Calculations on acetone adsorbed on amorphous SiO2 with 4.1 F per nm² (molecular adsorbate, areal density 0.69 nm⁻²) with r²SCAN+rVV10 (remark: not checked against measurements; one small patch, and a learned potential made the glass; the surface is metastable, as it has a lower form; at best metastable, as a reacted form is lower in r2SCAN+rVV10) yield a binding energy to the surface (negative if bound) of -0.67 eV.